Simulation summary

With r²SCAN+rVV10, we obtain for ZrCp(NMe2)3 adsorbed on bare CoSi2(111), ending in a Si-Co-Si trilayer (intact molecule, surface coverage 0.91 nm^-2) a shortest bond from adsorbate N to surface Si of 1.87 Å, a largest change in Zr-N bond length on adsorption of 0.321 Å, a largest change in Zr-C bond length on adsorption of 0.198 Å and a largest change in C-N bond length on adsorption of 0.043 Å.
With vdW-DF2, we obtain for NH2 on unpassivated NiSi(010) in Pnma notation (short axis = b) (intact molecule, surface coverage 0.89 nm^-2) (remark: the thin slab distorts; the surface is metastable, as it has a lower form) a shortest bond from adsorbate N to surface Si of 1.74 Å.
With rev-vdW-DF2, we obtain for atomic N adsorbed on Co/Si-terminated CoSi(100) precovered with 9.4 SiCl per nm² (lateral cell area: 1.17 nm²) a shortest bond from adsorbate N to surface Si of 1.74 Å and a shortest bond from adsorbate N to surface Co of 1.88 Å.
With rev-vdW-DF2, we obtain for adsorbed SiI3N(CH3)2 on Si-terminated tetragonal MoSi2(112) a shortest bond from adsorbate N to surface Si of 2.17 Å, a C-N bond length within the adsorbate of 1.50 Å, a N-Si bond length within the adsorbate of 1.84 Å and a longest Si-I bond length within the adsorbate of 2.48 Å.